Calculated properties

InV6Se8 [P-3]
functional: r2SCAN
largest atomic moment: 2.01 μB
magnetisation: 0.00 T
lead of parallel spins over the best other order: -100 meV per magnetic atom

orthorhombic GeV2O6H2 [Pnma]
functional: r2SCAN+U
largest atomic moment: 1.50 μB
magnetisation: 0.00 T
lead of parallel spins over the best other order: -30 meV per magnetic atom

CoRh2Zn [P4/mmm]
functional: r2SCAN
largest atomic moment: 2.46 μB
magnetisation: 0.86 T
lead of parallel spins over the best other order: 65 meV per magnetic atom

Co4Mn9O26 [P3c1]
functional: r2SCAN+U+rVV10
largest atomic moment: 2.68 μB
magnetisation: 0.81 T
lead of parallel spins over the best other order: -1 meV per magnetic atom

tetragonal Mn5Sr5O13 [P4/m]
functional: r2SCAN+U
largest atomic moment: 3.20 μB
magnetisation: 0.00 T
lead of parallel spins over the best other order: -24 meV per magnetic atom

Hg32Be6GeTcSe40 [P-4]
functional: r2SCAN+rVV10
largest atomic moment: 3.10 μB
magnetisation: 0.00 T
lead of parallel spins over the best other order: -2 meV per magnetic atom

rhombohedral Al12Mn5Eu2 [R-3m]
functional: r2SCAN
remark: the magnetic order is undecided
largest atomic moment: 6.79 μB
magnetisation: 0.79 T
size of the spin polarisation at Fermi level: 35 %
lead of parallel spins over the best other order: -30 meV per magnetic atom

AgBe6Au11O24 [Cm]
functional: r2SCAN+rVV10
largest atomic moment: 0.41 μB
magnetisation: 0.00 T
lead of parallel spins over the best other order: -7 meV per magnetic atom

AuCrO2 [R-3m]
functional: r2SCAN+U
largest atomic moment: 2.48 μB
magnetisation: 0.00 T
lead of parallel spins over the best other order: -4 meV per magnetic atom

cubic Ni2LiO4 [Fd-3m]
functional: r2SCAN
remark: the magnetic order is undecided
largest atomic moment: 0.49 μB
magnetisation: 0.00 T
size of the spin polarisation at Fermi level: 0.00 %

tetragonal Mo2NbCrO10 [P4/n]
functional: r2SCAN+U
largest atomic moment: 2.35 μB
magnetisation: 0.00 T
lead of parallel spins over the best other order: -9 meV per magnetic atom

tetragonal NiBiO4 [I41md]
functional: r2SCAN
largest atomic moment: 0.96 μB
magnetisation: 0.17 T
size of the spin polarisation at Fermi level: 79 %
lead of parallel spins over the best other order: 25 meV per magnetic atom

Fe14AlSi [P4/mmm]
functional: r2SCAN
largest atomic moment: 2.81 μB
magnetisation: 2.20 T
size of the spin polarisation at Fermi level: 36 %
lead of parallel spins over the best other order: 100 meV per magnetic atom

monoclinic Sc8BaC4 [P21/m]
functional: r2SCAN
largest atomic moment: 0.12 μB
magnetisation: 0.00 T
size of the spin polarisation at Fermi level: 0.00 %

triclinic ZrSc2Y2GdO12 [P1]
functional: r2SCAN
remark: the magnetic order is undecided
largest atomic moment: 6.86 μB
magnetisation: 0.37 T
lead of parallel spins over the best other order: -1 meV per magnetic atom

hexagonal V3Sr3Ba2O13 [P63/m]
functional: r2SCAN+U
largest atomic moment: 0.90 μB
magnetisation: 0.00 T
lead of parallel spins over the best other order: -4 meV per magnetic atom

orthorhombic Zn2CuO3 [Imm2]
functional: r2SCAN
largest atomic moment: 0.64 μB
magnetisation: 0.17 T
lead of parallel spins over the best other order: 2 meV per magnetic atom

orthorhombic W3Fe2O12 [Pbcn]
functional: r2SCAN+U
largest atomic moment: 4.05 μB
magnetisation: 0.00 T
lead of parallel spins over the best other order: -5 meV per magnetic atom

TbNi2Si3 [I4/mmm]
functional: r2SCAN
remark: 4f moments left out; the magnetic order is undecided
largest atomic moment: 0.40 μB
magnetisation: 0.05 T
size of the spin polarisation at Fermi level: 10 %
lead of parallel spins over the best other order: 0.0 meV per magnetic atom

monoclinic Gd2GeO5 [P21/c]
functional: r2SCAN+rVV10
remark: the magnetic order is undecided
largest atomic moment: 6.86 μB
magnetisation: 0.38 T
lead of parallel spins over the best other order: -2 meV per magnetic atom

monoclinic CoSc2Si2 [C2/m]
functional: r2SCAN
remark: the magnetic order is undecided
largest atomic moment: 0.67 μB
magnetisation: 0.02 T
size of the spin polarisation at Fermi level: 30 %
lead of parallel spins over the best other order: 0.0 meV per magnetic atom

Gd7HfV7SiO32 [Fmm2]
functional: HSE06
remark: the magnetic order is undecided
largest atomic moment: 6.91 μB
magnetisation: 0.13 T
lead of parallel spins over the best other order: -1 meV per magnetic atom

tetragonal Al4CuTi5 [P4/m]
functional: r2SCAN
largest atomic moment: 0.78 μB
magnetisation: 0.00 T
size of the spin polarisation at Fermi level: 0.00 %
lead of parallel spins over the best other order: -11 meV per magnetic atom

orthorhombic FeLiK4Si2O8 [Pca21]
functional: r2SCAN
largest atomic moment: 3.69 μB
magnetisation: 0.00 T
lead of parallel spins over the best other order: -5 meV per magnetic atom

orthorhombic W6VMnSe16 [Amm2]
functional: r2SCAN+rVV10
largest atomic moment: 2.41 μB
magnetisation: 0.00 T

monoclinic V2NiF12 [P21]
functional: r2SCAN+U+rVV10
remark: the magnetic order is undecided
largest atomic moment: 1.75 μB
magnetisation: 0.13 T
lead of parallel spins over the best other order: 0.0 meV per magnetic atom

tetragonal MnCa4Si3 [I4/mcm]
functional: r2SCAN
largest atomic moment: 4.26 μB
magnetisation: 0.00 T
size of the spin polarisation at Fermi level: 0.00 %
lead of parallel spins over the best other order: -30 meV per magnetic atom

CsNiO2F [Cmcm]
functional: r2SCAN+U
remark: the magnetic order is undecided
largest atomic moment: 1.10 μB
magnetisation: 0.27 T
size of the spin polarisation at Fermi level: 100 %
lead of parallel spins over the best other order: 2 meV per magnetic atom

rhombohedral Ag2PtF [R3m]
functional: r2SCAN
remark: the magnetic order is undecided
largest atomic moment: 0.44 μB
magnetisation: 0.06 T
size of the spin polarisation at Fermi level: 49 %
lead of parallel spins over the best other order: 5 meV per magnetic atom

tetragonal RhSrAsF [P4/nmm]
functional: r2SCAN
remark: the magnetic order is undecided
largest atomic moment: 0.29 μB
magnetisation: 0.06 T
size of the spin polarisation at Fermi level: 34 %
lead of parallel spins over the best other order: 0.0 meV per magnetic atom

rhombohedral Ni2O3 [R-3]
functional: r2SCAN+U
largest atomic moment: 1.55 μB
magnetisation: 0.51 T
lead of parallel spins over the best other order: 4 meV per magnetic atom

tetragonal Pt4Ni2MnTa [I4/mmm]
functional: r2SCAN
largest atomic moment: 4.11 μB
magnetisation: 0.00 T
size of the spin polarisation at Fermi level: 0.00 %
lead of parallel spins over the best other order: -37.6 meV per magnetic atom